{"formula": "Ca₂PtSn", "sg": "P2₁/m", "xc": "DFT-r2SCAN", "incompressibility [GPa]": 44}
{"formula": "NASICON-type SrZr₄(PO₄)₆", "xc": "DFT-r2SCAN", "incompressibility [GPa]": 63}
{"formula": "VCrMn₂", "sg": "P4/mmm", "xc": "DFT-r2SCAN", "incompressibility [GPa]": 96}
{"formula": "Nd4MgRu", "sg": "F-43m", "xc": "DFT-r2SCAN", "incompressibility [GPa]": 50}